First-principles data

Within r2SCAN+rVV10, individual Ca atom on a free-standing 1H-WS2 monolayer in which O occupies one S site of the upper S plane (adatom binding site reached from the lower side) (remark: this method missed its lab check) is found to have a height above the sheet's mid-plane of -3.63 Å.

Within r2SCAN+rVV10, one Mo atom on free-standing monolayer 1H-MoTe2 with one Te vacancy in the upper face (where it lands from below) (remark: this method missed its lab check) is found to have a height above the sheet's mid-plane of -1.04 Å.

individual Ca atom on a free-standing 1H-MoTe2 monolayer in which O occupies one Te site of the upper Te plane (adatom binding site reached from the lower side) was studied in r2SCAN+rVV10 (remark: this method missed its lab check), where its height above the sheet's mid-plane equals -3.71 Å.

Cd adatom on a free-standing GaS monolayer containing a single top-layer S vacancy (adatom binding site reached from the lower side) was studied in r2SCAN+rVV10 (remark: this method missed its lab check), where its height above the sheet's mid-plane equals -5.44 Å.

Within r2SCAN+rVV10, one hafnium atom on an unsupported hexagonal BN monolayer with a 21.8° tilt boundary of five- and seven-membered rings, with N-N bonds (where the adatom comes to rest after approaching the upper face) (remark: this method missed its lab check) is found to have a height above the sheet's mid-plane of 2.11 Å.

one Ne atom on free-standing monolayer 1H-MoTe2 with one Te vacancy in the upper face (in its physisorption well on the upper side) was studied in r2SCAN+rVV10, where its height above the sheet's mid-plane equals 3.81 Å, its lateral distance from the defect's centre equals 0.02 Å, its Bader charge of Ne equals -0.03 e, its shortest distance from the guest Ne to the sheet's Te equals 3.88 Å, its largest displacement of an atom of the sheet equals 0.01 Å and its net spin moment equals 0.00 μB.

one B atom on free-standing single-layer 1H-MoS2 bearing one top-face O-for-S substitution (at the transition state for permeation) was studied in r2SCAN+rVV10 (remark: bonds of the sheet break open), where its height above the sheet's mid-plane equals -0.03 Å, its Bader charge of B equals 0.96 e, its magnetic moment in the PAW sphere of B equals 0.02 μB, its shortest distance from the guest B to the sheet's O equals 1.40 Å, its shortest distance from the guest B to the sheet's S equals 1.88 Å and its shortest distance from the guest B to the sheet's Mo equals 2.00 Å.

Pb adatom on a free-standing GaSe monolayer containing a single top-layer Se vacancy (at the saddle point for penetration through the sheet) was studied in r2SCAN+rVV10, where its height above the sheet's mid-plane equals -0.19 Å, its Bader charge of Pb equals 0.63 e, its Hirshfeld moment of Pb equals 0.00 μB, its net spin moment equals 0.0 μB, its shortest Pb-Ga distance equals 2.71 Å and its shortest Pb-Se distance equals 2.77 Å.

Within r2SCAN+rVV10, one He atom on free-standing monolayer h-BN with a 16-atom hole (four rings, fused as in pyrene) whose 10 rim atoms each carry one H (physisorbed on the upper side of the relaxed defect, whose two faces are inequivalent) is found to have a height above the sheet's mid-plane of 0.36 Å, a lateral distance from the defect's centre of 1.05 Å, a Bader charge of He of 0.00 e, a shortest distance from the guest He to the sheet's H of 2.70 Å, a largest displacement of an atom of the sheet of 0.07 Å and a net spin moment of 0.00 μB.

Within r2SCAN+rVV10, individual Sc atom on a free-standing 1H-MoSe2 monolayer in which O occupies one Se site of the upper Se plane (at the saddle point for penetration through the sheet) is found to have a height above the sheet's mid-plane of -1.47 Å, a Bader charge of Sc of 1.63 e, a Hirshfeld moment of Sc of 0.07 μB, a net spin moment of 1 μB, a shortest Sc-O distance of 2.06 Å and a shortest Sc-Se distance of 2.39 Å.

Within r2SCAN+rVV10, one N atom on an unsupported h-BN monolayer with a 21.8° misorientation tilt boundary of five- and seven-membered rings bearing B–B bonds (incident from below and resting where it lands, relaxed defect with inequivalent faces) is found to have a height above the sheet's mid-plane of -1.37 Å, a Bader charge of N of -1.57 e, a magnetic moment in the PAW sphere of N of 0.64 μB, a shortest distance from the guest N to the sheet's B of 1.43 Å, a largest displacement of an atom of the sheet of 1.49 Å and a net spin moment of 1 μB.

individual Cd atom on a free-standing 1H-MoSe2 monolayer in which O occupies one Se site of the upper Se plane (at the saddle point for penetration through the sheet) was studied in r2SCAN+rVV10, where its height above the sheet's mid-plane equals -0.39 Å, its Bader charge of Cd equals 0.56 e, its Hirshfeld moment of Cd equals 0.00 μB, its net spin moment equals 0.0 μB, its shortest Cd-O distance equals 2.22 Å and its shortest Cd-Se distance equals 2.50 Å.

Within r2SCAN+rVV10, single Cd atom on unsupported 1H-phase WSe2 monolayer with a W vacancy and three of the Se atoms bonded to it also missing, cut from the upper face (at the saddle point for penetration through the sheet) is found to have a height above the sheet's mid-plane of -0.38 Å, a Bader charge of Cd of 0.50 e, a Hirshfeld moment of Cd of 0.00 μB, a net spin moment of 0.0 μB, a shortest Cd-Se distance of 2.53 Å and a shortest Cd-W distance of 3.03 Å.

Within r2SCAN+rVV10, individual Sc atom on a free-standing 1H-WS2 monolayer in which O occupies one S site of the upper S plane (adatom binding site reached from the lower side) (remark: this method missed its lab check) is found to have a height above the sheet's mid-plane of -3.33 Å.

Within r2SCAN+rVV10, single Se atom on free-standing 1L h-BN with a 5-7-7-5 Stone–Wales defect (the relaxed defect's two sides differ, and one is called the upper, at its deepest site) (remark: bonds of the sheet break open; new bonds form within the sheet; a lower site may be missing; the atom heals the defect) is found to have a height above the sheet's mid-plane of -2.16 Å, a Bader charge of Se of -0.20 e, a magnetic moment in the PAW sphere of Se of 0.00 μB, a shortest distance from the guest Se to the sheet's N of 2.04 Å, a largest displacement of an atom of the sheet of 1.06 Å and a net spin moment of 0.00 μB.

one P atom on free-standing single-layer 1H-MoS2 bearing one top-face O-for-S substitution (at a site where it displaces an atom of the sheet) was studied in r2SCAN+rVV10 (remark: bonds of the sheet break open), where its height above the sheet's mid-plane equals 1.54 Å, its lateral distance from the defect's centre equals 0.08 Å, its shortest distance from the guest P to the sheet's O equals 1.48 Å and its shortest distance from the guest P to the sheet's Mo equals 2.39 Å.